DFT results

1. SiCl₃ [R3̄, #148], at a pressure of 6 GPa: optPBE-vdW (remark: without LO-TO splitting) highest phonon wavenumber at q = 0 (without LO–TO splitting) 634 cm-1